Computed values

Crystal & Space group & Case & experiment & Functional & Remark & Result \\
\hline
monoclinic Au$_{2}$I$_{2}$PTe$_{3}$ & Pm & tellurium-site selenium ($\mathrm{Se_{Te}}$) (site 3 of 3), (001) biaxial strain ε$_{∥}$ = -1% (ordered-cell indexing), 8.33% Se & - & PBE & doubtful & density of states within about 0.4 eV of the Fermi level 0.343 states/eV per atom \\
monoclinic Al$_{6}$MoTi & C2/m & neutral molybdenum on the aluminum site ($\mathrm{Mo_{Al}}$) (next to 8 Al, 1 Mo and 3 Ti), 24-atom host supercell, chemical potentials taken from the elemental phases & - & PET-MAD-S 1.6 (machine-learned potential) & - & formation energy 1.03 eV \\
SC16 AsGa & Pa$\bar{3}$ & (001)-oriented surface, d$_{slab}$ = 10.6 Å & bulk AsGa (zincblende, F-43m): band gap 1.43 eV & PW91 & - & theoretical smallest direct gap 0.604 eV \\
cubic ordered Sr$_{0.5}$Ca$_{0.5}$SnO$_{3}$ & Fm$\bar{3}$m & - & - & rigid-ion Morse (force field) & - & volume 13.2 Å³/atom \\
tetragonal CdCu$_{2}$S$_{4}$Ti & I$\bar{4}$2m & - & - & PET-OMat-S (machine-learned potential) & without LO-TO splitting & highest zone-center phonon frequency 398 cm-1 \\
orthorhombic ordered MoS$_{1.5}$Se$_{0.5}$ & Pmn2$_{1}$ & nanosheet, number of layers: 2 & - & PBE+D3(BJ) & doubtful & ionization energy 5.67 eV \\
trigonal ordered GaP$_{0.5}$As$_{0.5}$ & P3m1 & (11$\bar{2}$0)-oriented surface, d$_{slab}$ = 5.9 Å & - & HSE06@PBE & - & electron affinity 4.31 eV \\
monoclinic Ge$_{5}$PbSe$_{6}$Sn$_{2}$Te$_{2}$ & Cm & - & - & LDA & - & theoretical band gap 0.62 eV \\
monoclinic CoGe$_{2}$Pd & P2$_{1}$ & (100)-oriented surface, d$_{slab}$ = 14.3 Å & - & PBE & - & density of states within about 0.2 eV of the Fermi level 0.499 states/eV per atom \\
SnSiO4 & Cmmm & (010) surface, 9.7 Å film & - & PBEsol & - & surface energy 1.35 J/m2 \\
tetragonal As$_{2}$BaOTi$_{2}$ & P4/mmm & - & - & r²SCAN & - & density of states within about 0.4 eV of the Fermi level 0.535 states/eV per atom \\
orthorhombic ordered Ge$_{0.5}$Si$_{0.5}$O$_{2}$ & C222$_{1}$ & (110)-oriented surface, d$_{slab}$ = 15.2 Å & - & MACE-MPA-0 (machine-learned potential) & - & surface energy 0.92 J/m2 \\